1. hydroxyl-covered monoclinic HfO2(001) with a bridging OH density of 7.6 × 10¹⁴ cm⁻², surface Hf atom (bonded to 6 O, and to O of the adsorbate; 1.1 Å below the adsorbate-free surface's top heavy atom) beside intact adsorbed acetic acid, 0.95 nm⁻² coverage: HSE06 ΔSCF on r²SCAN+rVV10 geometries (remark: its lab check passed, but had no case like this; its calibration, in a metal, may not carry over; at best metastable, as a reacted form is lower; less sure for a transition metal in a compound) Hf 4f7/2 BE (vs. E_vac of the adsorbate-free surface, one-point calibration to experiment) 21.46 eV
2. In-Ga-O in the amorphous phase (In:Ga at. ratio 1:5), O atom (neighbours Ga at 1.81 Å (which has 4 O), In at 2.18 Å (6 O), In at 2.32 Å (5 O); 3.13 Å from the defect) at an O vacancy holding one H (charge -1; as H on metal; the missing O was bonded to 1 In and 2 Ga; nearest metals Ga at 1.7 Å, In at 1.9 Å, Ga at 2.1 Å, Ga at 3.1 Å and Ga at 3.6 Å): DFT (r2SCAN) (remark: such values missed their lab check; a learned potential made the glass; metals trap two of the electrons, and in HSE06 such forms are almost never as stable as charge +1) ¹⁷O quadrupolar coupling constant C_Q -3.83 MHz, EFG tensor asymmetry 0.62
3. Hf0.5Zr0.5O2:Tm (Pca2₁, 12.5% cation-site substitution, 3.12% of O sites vacant for charge balance), 0 GPa, Hf14Zr14Tm4O62 quasirandom supercell, single configuration: hybrid DFT (HSE06) (remark: not checked against measurements) average ion-clamped dielectric constant ε∞ 4.41
4. a bilayer of SnSSe (S-Sn-Se from the bottom) on PtSe2 in AbC AcB stacking, sites lettered from the bottom, anions in capitals, strained to a common lattice: optB86b-vdW (remark: not checked against measurements; rough, as the gap is nearly or fully closed) absolute VBM position (referenced to the vacuum above) -5.363 eV, CBM energy referenced to the top-surface vacuum level -5.277 eV
5. reaction Ir(MeCp)(chd)* → Ir(chd)* + (MeCp)* on Ir(211) precovered with 7.7 O per nm², 1.82 nm² cell, chd: 1,3-cyclohexadiene: rev-vdW-DF2 (remark: this method missed its lab check on clean surfaces' barriers; it binds differently on the clean surface) ΔΔE_TS (covered − clean, each vs. gas phase) 1.73 eV
6. sapphire (aluminum(III) oxide), Ga atom occupying an Al lattice site neighboring an O interstitial, lowest-energy structure taken separately for each charge: hybrid DFT (HSE06) (remark: not checked against measurements) relaxation volume for q = +1, EF at the VBM 12.6 Å^3, relaxation volume (charge state +1, electron reservoir at the CBM) 20.8 Å^3
7. Ru(0001) fully covered with fcc-site H, surface Ru atom (bonded to 3 H and 9 Ru, and to Al of the adsorbate; 0.1 Å above the adsorbate-free surface's top heavy atom) beside intact adsorbed AlMeCl2, 0.99 nm⁻² coverage: r²SCAN+rVV10 shortest Ru-H bond distance 1.76 Å, max. Ru-H bond distance 1.79 Å, minimum Ru–Ru bond length 2.67 Å, d_max(Ru–Ru) 2.71 Å, length of the Ru-Al bond to the adsorbed species 3.00 Å
8. gaseous Mo(CH2CHCH2)3(C2H5): ωB97X-D3(BJ) permanent electric dipole moment (μ) 1.26 D